Ba2PbV6O18 (C222) | r2SCAN | formation enthalpy: -2.66 eV per atom